Computed values

In7AlAs8 (F-43m) was studied in r²SCAN+rVV10, where its shear modulus G equals 30 GPa and its Young modulus equals 78 GPa.

trigonal WAlGe (P3_212) was studied in PBEsol, where its shear modulus G equals 123 GPa and its Young modulus equals 302 GPa.

Within PBEsol, tetragonal K2MgSb (P4/nmm) is found to have a shear modulus G of 8 GPa and a Young modulus of 19 GPa.

chalcopyrite manganese germanium diarsenide was studied in r²SCAN+rVV10, where its shear modulus G equals 25 GPa and its Young modulus equals 67 GPa.

orthorhombic NaYSnTe3 (Imm2) was studied in r²SCAN+rVV10, where its shear modulus G equals 22 GPa and its Young modulus equals 55 GPa.

Within r2SCAN, orthorhombic ordered Cs0.5Rb0.5Bi (P2_12_12_1) is found to have a shear modulus G of 5 GPa and a Young modulus of 13 GPa.

Within r²SCAN+U, orthorhombic GdNiO3 (gadolinium nickelate) (Pnma) is found to have a shear modulus G of 82 GPa and a Young modulus of 215 GPa.

NaCl-type indium antimonide was studied in r²SCAN+rVV10, where its shear modulus G equals 20 GPa and its Young modulus equals 54 GPa. In the lab, InSb (zincblende, F-43m) shows a shear modulus of 24.2 GPa (isotropic polycrystal average) and a Young's modulus of 61.9 GPa (isotropic polycrystal average).

Within r2SCAN, tetragonal YTc2Ge2 (I4/mmm) is found to have a shear modulus G of 29 GPa and a Young modulus of 82 GPa.

triclinic LiSiAsO5 (P-1) was studied in r2SCAN, where its shear modulus G equals 43 GPa and its Young modulus equals 112 GPa.

γ-NiB4O7 was studied in r²SCAN+U, where its shear modulus G equals 155 GPa and its Young modulus equals 379 GPa.

hexagonal Tl3TaS2 (P-6m2) was studied in r²SCAN+rVV10, where its shear modulus G equals 16 GPa and its Young modulus equals 43 GPa.

TiC4 (R-3m) was studied in r2SCAN, where its shear modulus G equals 261 GPa and its Young modulus equals 613 GPa.

NiO2 (Pnnm) was studied in r2SCAN, where its shear modulus G equals 133 GPa and its Young modulus equals 337 GPa.

Within r2SCAN, tetragonal TiVON (P4/mmm) is found to have a shear modulus G of 138 GPa and a Young modulus of 348 GPa.

Within r2SCAN, MnCo2As (Fm-3m) is found to have a shear modulus G of 80 GPa and a Young modulus of 212 GPa.

trigonal SrRu2O6 (P-31m) was studied in r2SCAN, where its shear modulus G equals 43 GPa and its Young modulus equals 113 GPa.

GaAlH4S2BrCl5 (P1) was studied in r²SCAN+rVV10, where its shear modulus G equals 6 GPa and its Young modulus equals 14 GPa.

orthorhombic Sc3HfN4 (Cmmm) was studied in r2SCAN, where its shear modulus G equals 181 GPa and its Young modulus equals 430 GPa.

tetragonal LiScSe2 (I4_1/amd) (spin-restricted) was studied in r2SCAN, where its shear modulus G equals 39.4 GPa and its Young modulus equals 95.3 GPa.

Within r²SCAN+rVV10, BiMgZnAlTe2 (P3m1) is found to have a shear modulus G of 20 GPa and a Young modulus of 51 GPa.

Within r2SCAN, cubic LiPdH3 (Pm-3m) is found to have a shear modulus G of 41 GPa and a Young modulus of 108 GPa.

Within r2SCAN, orthorhombic ZrTa2C2 (Immm) is found to have a shear modulus G of 143 GPa and a Young modulus of 352 GPa.

Within r²SCAN+rVV10, Au2Zn3 (Fdd2) is found to have a shear modulus G of 18 GPa and a Young modulus of 52 GPa.